Simulation summary

YScO2 (space group R-3m, rhombohedral), (02-21) surface plane / r2SCAN+rVV10 / E_surf 1.25 J/m2
In2S5 (space group C2/m, monoclinic), (110) surface plane / r2SCAN+rVV10 (remark: perhaps lowered by a distortion) / E_surf 0.23 J/m2
AgCdGaTe3 (space group Cm, monoclinic), (100) surface plane / r2SCAN+rVV10 (remark: may be polar) / E_surf 0.43 J/m2
ZnSn(BO3)2 (space group R-3, rhombohedral), (10-17) surface plane / DFT-r2SCAN / E_surf 0.96 J/m2
Zr4PdCd (space group P4/mmm, tetragonal), (102) surface plane / DFT-r2SCAN / E_surf 1.72 J/m2
CaGdMg2 (space group P4/mmm), (001) surface / r2SCAN+rVV10 / E_surf 0.82 J/m2
La2Rh2Cd (space group P4/mbm, tetragonal), (100) surface plane / DFT (LDA) / E_surf 1.08 J/m2
Sr2Te (space group R-3m, rhombohedral), (10-17) surface plane / r2SCAN+rVV10 / E_surf 0.50 J/m2
Rh16Pt7Cu (space group Cm, monoclinic), (20-1) surface plane / DFT-r2SCAN / E_surf 2.41 J/m2
Cs5AsS4Cl2 (space group Amm2, orthorhombic), (011) surface plane / DFT-r2SCAN / E_surf 0.15 J/m2
Nb3In (space group Pm-3n, cubic), (100) surface plane / DFT-r2SCAN / E_surf 1.98 J/m2
La4BiTe3 (space group I4/mmm, tetragonal), (001) surface plane / r2SCAN+rVV10 / E_surf 0.62 J/m2
Al2Se3 (space group Cc, monoclinic), (010) surface plane / DFT-r2SCAN / E_surf 0.42 J/m2
Sb3TeS6 (space group P21/m), (100) surface / r2SCAN+rVV10 (remark: perhaps lowered by a distortion) / E_surf 0.24 J/m2
CsI3 (space group Pnma, orthorhombic), (212) surface plane / r2SCAN+rVV10 / E_surf 0.22 J/m2
Bi2MgTiO6 (space group R3, rhombohedral), (01-12) surface plane / r2SCAN+rVV10 / E_surf 0.91 J/m2
Pd2Te (space group Cmc21, orthorhombic), (110) surface plane / DFT-r2SCAN / E_surf 0.52 J/m2
Ag2InAlSe4 (space group I-4), (101) surface / DFT-r2SCAN / E_surf 0.35 J/m2
Ta2CuGa3 (space group P63/mmc, hexagonal), (21-30) surface plane / DFT-PBEsol / E_surf 1.89 J/m2
Ho4Pd3AgAs4 (space group Pm, monoclinic), (210) surface plane / DFT-r2SCAN / E_surf 0.87 J/m2
La2Al17 (space group R-3m, rhombohedral), (10-11) surface plane / DFT-r2SCAN / E_surf 0.88 J/m2
BaPbGeO4 (space group P212121, orthorhombic), (011) surface plane / DFT-r2SCAN / E_surf 0.56 J/m2
Ni2GeO4 (space group Fd-3m), (111) surface / DFT-r2SCAN / E_surf 1.92 J/m2
CaCu5-type ThFe5, (21-30) surface plane / DFT-r2SCAN / E_surf 2.02 J/m2